Simulation summary

Calculations on the point defect V(In) in bixbyite In2O3 [Ia-3] (charge 0, spin 1/2, on the In site with 6 O at a mean 2.19 Å, about C2 symmetry, nucleus: In with 6 O at 2.13 to 2.47 Å, 2.47 Å from the atom with the most spin, mean of 2 alike) with PBEsol on HSE06 geometries (remark: the isotropic part lacks core polarization) yield an isotropic part of the ¹¹⁵In hyperfine interaction of -36.8 MHz and an axial component of the ¹¹⁵In hyperfine tensor, (A∥ − a_iso)/2 of 0.71 MHz. Calculations on the point defect V(In) in InGaZnO4 [P2/m] (Ga and Zn ordered in rows, charge 0, spin 1/2, on the In site with 6 O at a mean 2.19 Å, about C1 symmetry, nucleus: In with 6 O at 2.08 to 2.41 Å, 2.41 Å from the atom with the most spin) with PBEsol on HSE06 geometries (remark: the state is in doubt; the isotropic part lacks core polarization) yield an isotropic part of the ¹¹⁵In hyperfine interaction of -28.8 MHz and an axial component of the ¹¹⁵In hyperfine tensor, (A∥ − a_iso)/2 of -0.72 MHz.